Computed values

| Compound | Space group | Case | Method | Remark | Result |
|---|---|---|---|---|---|
| Co4NiPtGa6 | I4/mmm | - | r2SCAN | - | D(E) averaged from about 0.4 eV below to about 0.4 eV above EF 0.378 states/eV per atom |
| ZrNbAl4 | F-43m | - | PET-MAD-S 1.6 (machine-learned potential) | - | lowest optical-branch frequency at the BZ center (negative for an imaginary mode) 162.6 cm-1 |
| LaYSbTe | #160 | - | MS1 | - | enthalpy of formation -1.46 eV atom⁻¹ |
| Zn5S3TeSe | #1 | - | r2SCAN+SOC | doubtful: it includes the strain energy of another functional's geometry | enthalpy of formation -0.85 eV atom⁻¹ |
| PbMg3SeTe3 | #156 | - | HSE06 | - | enthalpy of formation -0.91 eV atom⁻¹ |
| ordered Ge0.5Si0.5C | #160 | -1% uniaxial deformation along [0001] | B3LYP | - | calculated band gap Eg 1.92 eV |
| Ca3Nb2O8 | C2/m | - | r2SCAN | without LO-TO splitting | highest Γ-point phonon frequency 838 cm-1 |
| Rb2CdFCl3 | #71 | - | LDA | - | electron band mass 0.45 m_0 |
| Ti8Mo2NiPt | #139 | (100)-plane biaxial strain: -0.75% | EAM (force field) | without LO-TO splitting | highest Γ-point phonon frequency 300 cm-1 |
| BeZn2Te3 | P3m1 | at 0.5 GPa | LDA+U | - | V/N 25.0 Å³ per atom |
| YInO2S | #99 | - | r2SCAN | - | crystallographic density Dx 5.007 g/cm3; mean distance to the closest neighbouring atom 2.225 Å; a-axis lattice constant 3.875 Å; length of lattice vector c 5.913 Å; mean In-site bond distance (CN = 4) 2.147 Å |
| WHf3O8 | #187 | - | rVV10 | - | lowest optical-branch frequency at the BZ center (negative for an imaginary mode) -45.78 cm-1 |